Compound & System & Method & Remark & Result \\
\hline
bare (0001) face of ruthenium & reaction Ru(tmm)(CO)3 → C7H5O3Ru* + H* (by C-H scission; Ru(tmm)(CO)3 = tricarbonyl(trimethylenemethane)ruthenium) at a full inhibitor layer of ethanethiol (bound by EtSH → C2H5S* + ½ H2; 6.3 per nm²), less one molecule per cell,, supercell area 1.57 nm², p$_{gas}$ = 10 Pa & transition-state theory on optB88-vdW//r2SCAN+rVV10 & not checked against measurements; an unconfirmed saddle; the inhibitors move aside, over an unknown barrier; with estimated vibrations & Arrhenius activation energy E$_{a}$ with the adsorbed state as initial state, T = 250 °C 2.04 eV; common logarithm of the forward reaction rate coefficient (per second, from the adsorbed state) at 250 °C -7.2; log k$_{b}$ (base 10, backward reaction, s⁻¹) at 250 °C 2.9; log10 of the fraction of impinging molecules that react at 250 °C -20.7 \\
OH-terminated amorphous SiO$_{2}$ (4.1 OH nm⁻²) & reaction O-H* + Ru(acac)2(CO)2 → O-Ru(acac)(CO)2* + Hacac (Ru(acac)2(CO)2 = bis(acetylacetonato)dicarbonylruthenium) at a full inhibitor layer of acetic acid (bound by AcOH + OH* → C2H3O2* + H2O; 3.4 per nm²), less one molecule per cell,, supercell area 1.45 nm², p$_{gas}$ = 10 Pa & transition-state theory on r2SCAN+rVV10 & not checked against measurements; one patch of a glass that a learned potential made; the slab has a lower form; with estimated vibrations & Arrhenius activation energy E$_{a}$ with the adsorbed state as initial state, T = 250 °C 1.33 eV; log10 of the pre-exponential factor for the reaction from the adsorbed state in s⁻¹ at 250 °C 11.3; common logarithm of the forward reaction rate coefficient (per second, from the adsorbed state) at 250 °C -1.5; log k$_{b}$ (base 10, backward reaction, s⁻¹) at 250 °C 5.9; k$_{B}$ T² d ln k$_{des}$/dT for the gaseous product at 250 °C 1.05 eV; log10 of the product desorption prefactor in s⁻¹ (250 °C) 18.9 \\
amorphous Si$_{3}$N$_{4}$ surface with 4.3 NH$_{2}$ nm⁻² and 4.3 NH nm⁻² & reaction [C5H7O2]* + Mo(cht)(CO)3 → [C5H7O2]Mo(cht)(CO)2* + CO (Mo(cht)(CO)3 = tricarbonyl(cycloheptatriene)molybdenum) at a full inhibitor layer of acetylacetone (enol) (bound by Hacac + NH2* → C5H7O2* + NH3; 3.4 per nm²), supercell area 1.16 nm², p$_{gas}$ = 10 Pa & transition-state theory on rev-vdW-DF2//r2SCAN+rVV10 & not checked against measurements; an unconfirmed saddle; its edge-sharing tetrahedra may be unusually reactive; one patch of a glass that a learned potential made; the slab has a lower form; with estimated vibrations & Arrhenius activation energy E$_{a}$ with the adsorbed state as initial state, T = 250 °C 1.34 eV; common logarithm of the forward reaction rate coefficient (per second, from the adsorbed state) at 250 °C 0.4; log k$_{b}$ (base 10, backward reaction, s⁻¹) at 250 °C 9.6; log10 of the fraction of impinging molecules that react at 250 °C -13.1 \\
amorphous Al2O3 with 7.2 OH per nm² & reaction O-H* + MoCl5 → O-MoCl4* + HCl at a full inhibitor layer of butanoic acid (bound by nPrCOOH + OH* → C4H7O2* + H2O; 4.5 per nm²), less one molecule per cell,, 1.11 nm² cell, gas at 10 Pa & transition-state theory on HSE06-D3(BJ)//r2SCAN+rVV10 & not checked against measurements; an unconfirmed saddle; one patch of a glass that a learned potential made; the reference layer relaxed to a lower form; the slab has a lower form; with estimated vibrations & Arrhenius activation energy E$_{a}$ with the adsorbed state as initial state, T = 400 °C 1.91 eV; common logarithm of the forward reaction rate coefficient (per second, from the adsorbed state) at 400 °C -1.1; log10 of the fraction of impinging molecules that react at 400 °C -7.3 \\
bare (110) face of tungsten & reaction SiPh(OMe)3 → C9H13O3Si* + H* (by C-H scission; SiPh(OMe)3 = trimethoxy(phenyl)silane), supercell area 1.13 nm², p$_{gas}$ = 10 Pa & transition-state theory on rev-vdW-DF2//r2SCAN+rVV10 & this method missed its lab check on sticking probabilities; crowded by its periodic images; with estimated vibrations & Arrhenius activation energy E$_{a}$ with the adsorbed state as initial state, T = 250 °C 0.77 eV; common logarithm of the forward reaction rate coefficient (per second, from the adsorbed state) at 250 °C 5.9; log k$_{b}$ (base 10, backward reaction, s⁻¹) at 250 °C 4.6; log10 of the fraction of impinging molecules that react at 250 °C 0.0 \\
amorphous HfO2 with 6.7 OH per nm² & reaction [C2H5O]* + Hf(NMe2)4 → NMe2* + [C2H5O]Hf(NMe2)3 (Hf(NMe2)4 = tetrakis(dimethylamido)hafnium) at a full inhibitor layer of ethanol (bound by EtOH + OH* → C2H5O* + H2O; 5.9 per nm²), 1.19 nm² cell, gas at 10 Pa & transition-state theory on r2SCAN+rVV10 & not checked against measurements; from a constrained structure, not a true saddle; one patch of a glass that a learned potential made; with estimated vibrations & Arrhenius activation energy E$_{a}$ with the adsorbed state as initial state, T = 250 °C 2.54 eV; log10 of the pre-exponential factor for the reaction from the adsorbed state in s⁻¹ at 250 °C 7.5; common logarithm of the forward reaction rate coefficient (per second, from the adsorbed state) at 250 °C -17.0; log k$_{b}$ (base 10, backward reaction, s⁻¹) at 250 °C -5.1; log10 of the fraction of impinging molecules that react at 250 °C -29.1 \\